Simulation summary

| crystal | system | theory | remark | mean Cl-Zr ICOHP (added Cl bonded to 2 Zr) [eV] | mean Cl-Zr bond order ICOBI (added Cl bonded to 2 Zr) |
|---|---|---|---|---|---|
| m-ZrO2(001) with 7.5 bridging OH nm⁻², after Cl substitution of 1.9 OH nm⁻² | 1.07 nm² cell | r2SCAN+rVV10 | from a provisional projection | -2.75 | 0.44 |